crystal; space group; functional; formation energy [eV atom⁻¹]
Nd3S2Cl5; P2_1/c; r2SCAN+rVV10; -2.65